Relaxed structures from a DFT study of Ge on Y's site next to interstitial H in Y2O3 (Ia-3)

They can include metastable forms and reference structures, such as a clean host or a free molecule. Learned potentials proposed many of the starting structures, and made any amorphous part.

A periodic cell (GeHO96Y63, charge -2), relaxed in DD-r2SCAN (26.7% exact exchange):
161
Lattice="0 -10.5661 -10.5661 10.5661 0 10.5661 -10.5661 -10.5661 0" pbc="T T T"
O -1.632 -11.842 -9.413
O -4.139 -14.247 -9.293
O -6.549 -16.967 -8.961
Y -7.91 -18.546 -7.951
Y -4.939 -15.86 -7.913
Y -2.646 -13.212 -7.922
Y -0.369 -10.563 -7.925
O -6.55 -14.693 -6.881
O -4.02 -11.721 -6.895
O 1.223 -9.416 -6.898
O -4.1 -17.435 -6.53
O -1.168 -12.169 -6.547
O -6.632 -19.268 -6.39
O -9.009 -17.092 -6.447
O -3.679 -14.578 -6.427
O -1.627 -9.289 -6.438
Y -5.288 -13.21 -5.631
Y 0.004 -7.921 -5.633
Y -2.634 -16.189 -5.268
Y -7.932 -15.518 -5.288
Y -2.645 -10.91 -5.286
Y 2.68 -10.205 -5.336
Y -5.305 -18.478 -4.931
Y 0.017 -13.193 -4.937
O -3.668 -19.861 -4.115
O -6.894 -17.088 -4.087
O -1.572 -14.587 -4.135
O 1.558 -11.808 -4.078
O -3.679 -9.29 -4.126
O -1.143 -17.456 -4.009
O -6.441 -14.239 -4.028
O -4.124 -12.173 -4.045
O 1.144 -8.946 -4.01
O -1.172 -6.879 -4.016
O -3.999 -16.988 -3.665
O -9.308 -14.694 -3.689
O 1.283 -14.683 -3.669
O -1.277 -11.713 -3.69
O 4.023 -9.411 -3.638
Y -2.634 -13.218 -2.663
Y 2.649 -13.181 -2.663
Y -4.925 -10.573 -2.65
Y -2.641 -18.486 -2.639
Y -0.324 -15.852 -2.643
Y -5.631 -15.84 -2.634
Y -7.914 -13.207 -2.631
Y 0.339 -10.558 -2.644
Y 5.631 -10.56 -2.645
Y -2.648 -7.928 -2.627
Y 2.637 -7.924 -2.643
Y -0.348 -5.284 -2.642
O -1.284 -19.99 -1.611
O 1.281 -17.018 -1.611
O -3.993 -14.703 -1.616
O -6.531 -11.708 -1.642
O 4.026 -11.72 -1.595
O -1.287 -9.412 -1.586
O 1.257 -6.435 -1.592
O -1.137 -14.254 -1.277
O -9.419 -12.186 -1.273
O 1.171 -12.163 -1.26
O -3.627 -11.825 -1.258
O 6.439 -8.963 -1.264
O 4.124 -6.891 -1.259
O -1.166 -3.685 -1.266
O -1.583 -17.126 -1.162
O -6.885 -14.607 -1.2
O 3.672 -14.572 -1.154
O 6.884 -11.838 -1.157
O -4.138 -8.975 -1.24
O -1.61 -6.549 -1.153
O 1.595 -9.298 -1.146
Y 0.013 -18.506 -0.348
Y -5.256 -13.183 -0.33
Y 5.278 -13.211 -0.345
Y -0.011 -7.933 -0.338
Y 2.641 -16.199 0.008
Y -2.632 -15.519 -0.01
Y -7.903 -10.94 0.045
Y 2.645 -10.91 -0.003
Y -2.682 -10.269 0.03
Y 7.919 -10.223 -0.002
Y 2.639 -5.602 0.004
Y -2.649 -4.938 0.007
Y 0.021 -13.212 0.337
Y 5.278 -7.922 0.341
Y -5.322 -7.927 0.358
Y 0.003 -2.643 0.352
O -7.041 -9.125 0.911
O -6.737 -12.532 1.049
O -1.52 -11.82 1.133
O 6.891 -6.574 1.142
O 1.613 -14.576 1.16
O -4.117 -14.328 1.237
H -4.203 -11.73 1.249
O 3.683 -9.302 1.156
O -3.668 -6.54 1.177
O 1.538 -4.048 1.163
O 1.116 -17.415 1.251
O 4.135 -12.167 1.267
O -1.159 -8.964 1.279
O 9.395 -8.964 1.259
O 1.157 -6.906 1.271
O -1.275 -14.669 1.59
O 1.294 -11.717 1.61
O 6.545 -9.414 1.603
O 4.014 -6.444 1.596
O -1.29 -4.136 1.611
O 1.207 -1.147 1.62
O -3.979 -9.355 1.685
Ge -5.098 -10.754 2.401
Y -2.7 -13.15 2.549
Y 0.333 -15.845 2.639
Y 2.647 -13.212 2.642
Y -0.33 -10.566 2.642
Y 4.938 -10.566 2.64
Y 2.646 -7.921 2.637
Y 7.918 -7.92 2.639
Y 0.345 -5.283 2.643
Y 5.622 -5.274 2.635
Y -2.614 -7.889 2.665
Y 2.628 -2.603 2.679
O -3.986 -11.646 3.707
O 1.281 -9.411 3.682
O -1.251 -6.431 3.707
O 9.277 -6.43 3.674
O 4.016 -4.164 3.688
O 1.161 -14.231 4.011
O -1.168 -12.162 4
O 4.136 -8.963 4.013
O 6.433 -6.877 4.015
O 1.115 -3.726 4.037
O 3.683 -11.83 4.123
O -1.576 -9.29 4.141
O 1.619 -6.561 4.128
O 6.888 -3.982 4.092
O 3.513 -1.453 4.363
Y 0.021 -7.921 4.949
Y 5.241 -2.617 4.945
Y -2.621 -10.892 5.304
Y 2.648 -10.221 5.286
Y 7.914 -5.607 5.268
Y 2.645 -4.935 5.281
Y -0.006 -13.207 5.614
Y 5.281 -7.916 5.63
O 1.6 -11.835 6.427
O 3.675 -6.557 6.445
O 8.958 -4.014 6.438
O 1.171 -8.967 6.544
O 4.144 -3.695 6.563
O 6.445 -1.598 6.55
O -1.266 -11.734 6.886
O 4.026 -9.406 6.873
O 6.548 -6.433 6.883
Y 0.352 -10.575 7.93
Y 4.934 -5.281 7.927
Y 7.921 -2.643 7.924
Y 2.656 -7.952 7.953
O 6.547 -4.126 8.967
O 4.142 -6.864 9.294
O 1.554 -9.324 9.364

A periodic cell (GeHO96Y63, charge +2), relaxed in r2SCAN:
161
Lattice="0 -10.6089 -10.6089 10.6089 0 10.6089 -10.6089 -10.6089 0" pbc="T T T"
O -1.638 -11.886 -9.442
O -4.366 -14.687 -8.968
O -6.416 -16.922 -8.9
Ge -5.236 -15.932 -7.978
Y -2.648 -13.214 -7.981
Y -0.338 -10.601 -7.962
Y -7.949 -18.583 -7.927
O -6.34 -14.877 -6.983
O -4.05 -11.751 -6.929
O 1.301 -9.441 -6.923
O -4.38 -17.032 -6.82
O -6.424 -19.594 -6.585
O -1.192 -12.242 -6.6
O -8.977 -17.187 -6.461
O -1.588 -9.337 -6.464
O -3.402 -14.342 -6.09
Y -5.344 -13.179 -5.608
Y 0.005 -7.951 -5.642
H -2.788 -14.001 -5.401
Y -2.632 -16.331 -5.298
Y -7.949 -15.588 -5.284
Y -2.654 -10.928 -5.308
Y 2.659 -10.271 -5.302
Y -5.362 -18.561 -4.952
Y 0.021 -13.25 -4.969
O -3.716 -19.925 -4.179
O -1.638 -14.635 -4.183
O 1.614 -11.878 -4.154
O -3.703 -9.328 -4.15
O -6.921 -17.191 -4.132
O -6.476 -14.299 -4.061
O -1.175 -17.518 -4.042
O -4.145 -12.208 -4.033
O 1.171 -9.004 -4.032
O -1.158 -6.919 -4.032
O -4.044 -17.097 -3.766
O -9.324 -14.773 -3.711
O 1.259 -14.745 -3.705
O -1.275 -11.768 -3.715
O 4.048 -9.428 -3.707
Y -5.645 -15.907 -2.652
Y -0.347 -15.913 -2.653
Y 2.644 -13.263 -2.666
Y -4.975 -10.604 -2.652
Y 0.341 -10.605 -2.656
Y 5.653 -10.618 -2.652
Y -2.649 -7.958 -2.656
Y -0.343 -5.307 -2.651
Y -2.658 -18.578 -2.649
Y -7.97 -13.258 -2.643
Y -2.646 -13.239 -2.619
Y 2.645 -7.954 -2.635
O -1.281 -20.051 -1.61
O 1.272 -17.049 -1.604
O -4.023 -14.76 -1.623
O -6.587 -11.768 -1.609
O 4.045 -11.796 -1.595
O -1.274 -9.454 -1.608
O 1.28 -6.467 -1.605
O -1.153 -14.302 -1.286
O -9.457 -12.217 -1.27
O 1.163 -12.211 -1.277
O -4.149 -9.021 -1.287
O 6.462 -9.007 -1.282
O 4.157 -6.904 -1.28
O -1.166 -3.715 -1.262
O -1.609 -17.189 -1.171
O -6.911 -14.642 -1.173
O 3.679 -14.63 -1.164
O -3.701 -11.889 -1.16
O 1.611 -9.339 -1.16
O -1.589 -6.578 -1.171
O 6.891 -11.909 -1.11
Y 0.005 -18.563 -0.341
Y -5.312 -13.263 -0.343
Y 5.25 -13.271 -0.34
Y 0.004 -7.956 -0.348
Y 2.649 -16.242 -0.026
Y -2.651 -15.572 0.003
Y -7.964 -10.943 0.002
Y 2.651 -10.944 -0.007
Y -2.648 -10.278 -0.008
Y 7.947 -10.251 0
Y 2.649 -5.644 0.002
Y -2.657 -5.05 0.026
Y 0.002 -13.263 0.338
Y -5.266 -7.985 0.31
Y 5.303 -7.946 0.344
Y -0.008 -2.659 0.337
O -3.615 -6.738 1.004
O 1.63 -14.638 1.155
O -1.593 -11.885 1.153
O -6.918 -9.295 1.166
O 3.69 -9.33 1.155
O 6.918 -6.577 1.159
O 1.582 -4.034 1.159
O 1.235 -17.516 1.275
O -4.141 -14.305 1.269
O -6.473 -12.211 1.268
O 4.176 -12.221 1.28
O -1.17 -8.991 1.276
O 9.462 -8.999 1.275
O 1.144 -6.905 1.277
O -1.255 -14.76 1.604
O 1.297 -11.78 1.617
O -4.029 -9.482 1.612
O 6.579 -9.439 1.609
O 4.026 -6.463 1.608
O -1.331 -4.131 1.619
O 1.263 -1.158 1.606
Y 2.656 -13.246 2.609
Y -5.643 -10.628 2.648
Y 4.954 -10.576 2.648
Y -2.652 -7.948 2.558
Y 2.641 -7.947 2.649
Y 2.649 -2.655 2.649
Y 0.366 -15.914 2.653
Y -2.651 -13.269 2.651
Y -0.354 -10.613 2.656
Y 7.961 -7.946 2.654
Y 0.326 -5.3 2.653
Y 5.649 -5.304 2.654
O -4.03 -11.782 3.7
O 1.259 -9.45 3.693
O -1.32 -6.487 3.685
O 9.354 -6.459 3.694
O 4.026 -4.147 3.698
O 1.249 -14.311 4.026
O -1.148 -12.225 4.03
O 4.129 -9.001 4.035
O 6.469 -6.916 4.033
O 1.152 -3.694 4.025
O 3.672 -11.909 4.142
O -1.648 -9.327 4.127
O 1.581 -6.574 4.143
O 6.916 -4.034 4.143
O 3.695 -1.273 4.145
Y -0.01 -7.975 4.945
Y 5.306 -2.661 4.963
Y -2.658 -10.963 5.304
Y 2.632 -10.258 5.307
Y 7.96 -5.648 5.305
Y 2.65 -4.965 5.302
Y 0.005 -13.266 5.648
Y 5.299 -7.95 5.649
O 1.602 -11.885 6.466
O 3.694 -6.575 6.479
O 9 -4.031 6.474
O 1.147 -8.997 6.575
O 4.147 -3.703 6.588
O 6.464 -1.615 6.598
O -1.28 -11.784 6.925
O 4.019 -9.448 6.912
O 6.58 -6.451 6.927
Y 0.336 -10.611 7.958
Y 2.645 -7.958 7.955
Y 4.963 -5.308 7.965
Y 7.959 -2.667 7.983
O 6.56 -4.153 9.117
O 1.599 -9.327 9.449
O 4.128 -6.903 9.368

A periodic cell (GeHO96Y63), relaxed in r2SCAN:
161
Lattice="0 -10.6089 -10.6089 10.6089 0 10.6089 -10.6089 -10.6089 0" pbc="T T T"
O -1.585 -11.881 -9.465
O -4.129 -14.296 -9.351
O -6.568 -17.077 -9.004
Y -7.95 -18.563 -7.956
Y -4.935 -15.908 -7.978
Y -2.646 -13.249 -7.966
Y -0.348 -10.602 -7.951
O -6.557 -14.729 -7.027
O -4.007 -11.746 -6.935
O 1.276 -9.449 -6.914
O -6.463 -19.613 -6.567
O -4.154 -17.522 -6.575
O -1.152 -12.214 -6.579
O -8.982 -17.197 -6.491
O -3.668 -14.636 -6.496
O -1.605 -9.329 -6.46
Y -5.296 -13.269 -5.671
Y 0.008 -7.949 -5.654
Y -7.837 -15.602 -5.402
Y -2.67 -16.254 -5.299
Y -2.65 -10.955 -5.311
Y 2.65 -10.262 -5.295
Y -0.005 -13.262 -4.954
Y -5.303 -18.578 -4.947
O -6.927 -17.241 -4.157
O -6.26 -14.529 -4.202
O -3.696 -19.955 -4.14
O -1.618 -14.639 -4.141
O 1.602 -11.883 -4.144
O -3.715 -9.351 -4.142
O -1.167 -17.514 -4.032
O -4.144 -12.213 -4.038
O 1.152 -8.998 -4.03
O -1.187 -6.946 -4.027
O -9.413 -14.979 -3.886
O -4.029 -17.09 -3.678
O 1.269 -14.756 -3.693
O -1.281 -11.771 -3.691
O 4.023 -9.459 -3.68
H -8.802 -14.423 -3.32
Y -2.64 -18.58 -2.655
Y -5.637 -15.902 -2.678
Y -0.346 -15.919 -2.652
Y -2.663 -13.269 -2.658
Y 2.648 -13.262 -2.65
Y -4.965 -10.619 -2.681
Y 0.338 -10.607 -2.653
Y -2.677 -7.982 -2.653
Y 2.643 -7.943 -2.655
Y 5.646 -10.613 -2.647
Y -0.424 -5.36 -2.633
Ge -7.81 -13.122 -2.198
O -1.258 -20.078 -1.619
O 1.276 -17.08 -1.61
O -4.037 -14.752 -1.578
O -6.612 -11.812 -1.576
O 4.024 -11.771 -1.614
O -1.285 -9.455 -1.602
O 1.25 -6.441 -1.604
O -1.166 -14.308 -1.277
O 1.154 -12.214 -1.28
O -4.166 -9.024 -1.279
O 6.463 -8.995 -1.277
O 4.116 -6.878 -1.264
O -1.143 -3.695 -1.272
O -1.604 -17.198 -1.156
O 3.696 -14.642 -1.162
O -9.302 -12.264 -1.234
O -3.711 -11.879 -1.161
O 6.907 -11.885 -1.153
O 1.594 -9.326 -1.158
O -1.636 -6.595 -1.157
O -6.932 -14.52 -1.081
Y 0.007 -18.581 -0.357
Y -5.243 -13.258 -0.278
Y 5.3 -13.26 -0.348
Y -0.006 -7.962 -0.337
Y 2.654 -16.26 -0.001
Y -2.64 -15.583 0.004
Y 2.65 -10.944 -0.008
Y -2.656 -10.265 0.006
Y 7.961 -10.263 -0.009
Y 2.634 -5.64 0.011
Y -2.654 -4.952 0.005
Y -7.956 -10.913 0.08
Y -0.005 -13.257 0.338
Y -5.296 -7.95 0.347
Y 5.3 -7.945 0.335
Y 0.01 -2.668 0.358
O 1.601 -14.635 1.135
O 3.694 -9.321 1.147
O -1.623 -11.886 1.162
O -6.891 -9.323 1.178
O -3.681 -6.581 1.154
O 6.91 -6.577 1.164
O 1.607 -4.025 1.182
O 1.168 -17.531 1.265
O -4.132 -14.316 1.299
O -6.449 -12.199 1.298
O 4.147 -12.197 1.256
O -1.161 -9.001 1.28
O 9.454 -8.999 1.272
O 1.155 -6.9 1.271
O -1.272 -14.756 1.608
O 1.263 -11.752 1.593
O -4.025 -9.448 1.615
O 6.582 -9.439 1.597
O 4.024 -6.45 1.607
O -1.263 -4.138 1.604
O 1.28 -1.151 1.626
Y 0.355 -15.911 2.643
Y 2.65 -13.241 2.633
Y 4.964 -10.6 2.644
Y 7.959 -7.957 2.648
Y -2.645 -13.271 2.666
Y -5.632 -10.602 2.682
Y -0.347 -10.606 2.659
Y -2.651 -7.958 2.665
Y 2.652 -7.953 2.651
Y 0.342 -5.303 2.666
Y 5.647 -5.316 2.664
Y 2.659 -2.654 2.672
O -4.027 -11.775 3.706
O 1.267 -9.43 3.681
O -1.281 -6.459 3.701
O 9.341 -6.459 3.698
O 4.029 -4.149 3.702
O 1.185 -14.307 3.997
O -1.173 -12.222 4.025
O 4.148 -8.987 4.015
O 6.463 -6.923 4.033
O 1.161 -3.692 4.039
O 3.706 -11.875 4.125
O 1.606 -6.573 4.146
O -1.612 -9.337 4.155
O 6.91 -4.038 4.154
O 3.699 -1.275 4.16
Y 0 -7.952 4.965
Y 5.304 -2.658 4.969
Y -2.654 -10.959 5.32
Y 2.63 -10.281 5.29
Y 7.95 -5.66 5.306
Y 2.649 -4.962 5.312
Y -0.006 -13.25 5.601
Y 5.29 -7.964 5.645
O 1.41 -11.775 6.285
O 3.694 -6.586 6.464
O 8.984 -4.05 6.479
O 1.155 -8.963 6.595
O 4.141 -3.702 6.582
O 6.452 -1.615 6.585
O -1.308 -11.781 6.94
O 4.02 -9.472 6.919
O 6.57 -6.478 6.915
Y 0.38 -10.646 7.912
Y 2.653 -7.963 7.958
Y 4.959 -5.309 7.959
Y 7.951 -2.657 7.954
O 6.58 -4.157 9.003
O 4.152 -6.915 9.337
O 1.622 -9.359 9.455

A periodic cell (GeHO96Y63, charge -2), relaxed in r2SCAN:
161
Lattice="0 -10.6089 -10.6089 10.6089 0 10.6089 -10.6089 -10.6089 0" pbc="T T T"
O -1.638 -11.891 -9.453
O -4.157 -14.303 -9.329
O -6.578 -17.036 -8.997
Y -7.941 -18.621 -7.983
Y -2.657 -13.265 -7.954
Y -0.369 -10.606 -7.957
Y -4.959 -15.924 -7.946
O -6.579 -14.754 -6.909
O -4.034 -11.766 -6.923
O 1.232 -9.456 -6.926
O -4.12 -17.506 -6.559
O -1.17 -12.219 -6.576
O -9.044 -17.164 -6.471
O -3.694 -14.635 -6.452
O -1.632 -9.325 -6.462
O -6.65 -19.355 -6.424
Y -5.31 -13.264 -5.653
Y 0.005 -7.953 -5.655
Y 2.693 -10.246 -5.358
Y -2.645 -16.254 -5.29
Y -7.965 -15.581 -5.309
Y -2.655 -10.953 -5.308
Y -5.326 -18.554 -4.953
Y 0.016 -13.247 -4.958
O -1.58 -14.644 -4.155
O -3.683 -19.94 -4.133
O -6.922 -17.16 -4.108
O -4.142 -12.223 -4.06
O 1.567 -11.859 -4.099
O -3.693 -9.326 -4.146
O -1.147 -17.527 -4.024
O -6.465 -14.297 -4.041
O 1.148 -8.982 -4.025
O -1.173 -6.907 -4.031
O -4.013 -17.054 -3.679
O -9.343 -14.756 -3.704
O 1.289 -14.745 -3.684
O -1.284 -11.759 -3.705
O 4.037 -9.451 -3.654
Y -0.326 -15.916 -2.653
Y -2.645 -13.272 -2.674
Y 2.659 -13.236 -2.673
Y -4.946 -10.616 -2.662
Y 0.34 -10.601 -2.655
Y 5.653 -10.603 -2.655
Y 2.648 -7.956 -2.654
Y -0.349 -5.305 -2.653
Y -2.652 -18.562 -2.65
Y -5.653 -15.904 -2.645
Y -7.946 -13.261 -2.642
Y -2.658 -7.961 -2.638
O -1.29 -20.073 -1.617
O 1.287 -17.085 -1.618
O -4.008 -14.763 -1.622
O -6.56 -11.754 -1.647
O 4.04 -11.766 -1.602
O -1.294 -9.453 -1.593
O 1.265 -6.458 -1.6
O -1.14 -14.312 -1.284
O -9.458 -12.235 -1.279
O 1.173 -12.212 -1.267
O -3.642 -11.874 -1.261
O -4.157 -9.011 -1.251
O 6.463 -8.999 -1.27
O 4.143 -6.919 -1.266
O -1.167 -3.7 -1.274
O -1.59 -17.197 -1.164
O -6.912 -14.662 -1.199
O 3.687 -14.63 -1.156
O 6.913 -11.888 -1.158
O -1.617 -6.577 -1.156
O 1.602 -9.334 -1.15
Y 0.012 -18.58 -0.348
Y 5.299 -13.264 -0.346
Y -5.274 -13.234 -0.33
Y -0.012 -7.966 -0.339
Y 2.651 -16.263 0.008
Y -2.642 -15.583 -0.009
Y -7.935 -10.983 0.045
Y 2.655 -10.953 -0.003
Y -2.694 -10.31 0.031
Y 7.951 -10.265 -0.002
Y 2.649 -5.625 0.003
Y -2.659 -4.958 0.007
Y 0.02 -13.265 0.338
Y 5.299 -7.954 0.342
Y -5.342 -7.959 0.358
Y 0.002 -2.654 0.353
O -7.061 -9.171 0.924
O -6.753 -12.569 1.065
O -1.526 -11.869 1.135
O 6.919 -6.603 1.145
O 1.62 -14.633 1.162
O -4.138 -14.387 1.244
O 3.697 -9.338 1.159
O -3.683 -6.564 1.179
O 1.548 -4.061 1.165
O 1.12 -17.486 1.258
O 4.153 -12.217 1.274
H -4.217 -11.78 1.259
O -1.161 -8.999 1.285
O 9.436 -9 1.267
O 1.16 -6.934 1.278
O -1.283 -14.73 1.596
O 1.3 -11.763 1.617
O 6.573 -9.455 1.61
O 4.028 -6.469 1.603
O -1.296 -4.154 1.618
O 1.216 -1.15 1.626
O -3.995 -9.383 1.681
Ge -5.135 -10.801 2.407
Y 0.334 -15.91 2.649
Y -2.716 -13.2 2.559
Y 2.655 -7.953 2.647
Y 7.95 -7.953 2.65
Y 5.644 -5.296 2.647
Y 2.657 -13.265 2.653
Y -0.331 -10.609 2.653
Y 4.958 -10.609 2.65
Y -2.626 -7.92 2.674
Y 0.346 -5.304 2.653
Y 2.639 -2.613 2.691
O -4.003 -11.703 3.735
O 1.287 -9.452 3.697
O -1.258 -6.455 3.722
O 9.314 -6.455 3.689
O 4.029 -4.182 3.703
O 1.163 -14.289 4.026
O -1.17 -12.212 4.014
O 4.154 -8.999 4.028
O 6.457 -6.907 4.029
O 3.697 -11.88 4.142
O 1.625 -6.59 4.147
O 6.916 -4.001 4.11
O 1.117 -3.741 4.051
O -1.585 -9.325 4.159
O 3.534 -1.453 4.371
Y 0.019 -7.954 4.969
Y 5.265 -2.629 4.966
Y -2.632 -10.936 5.326
Y 2.658 -10.263 5.307
Y 7.946 -5.63 5.289
Y 2.655 -4.957 5.303
Y -0.006 -13.26 5.636
Y 5.302 -7.948 5.652
O 1.607 -11.885 6.452
O 3.69 -6.586 6.469
O 8.995 -4.028 6.462
O 1.173 -9.003 6.573
O 4.16 -3.709 6.592
O 6.468 -1.606 6.583
O -1.273 -11.78 6.916
O 4.039 -9.447 6.901
O 6.576 -6.457 6.911
Y 0.353 -10.618 7.963
Y 2.666 -7.983 7.984
Y 4.955 -5.303 7.959
Y 7.954 -2.654 7.956
O 6.575 -4.145 9.004
O 4.158 -6.893 9.329
O 1.562 -9.359 9.406
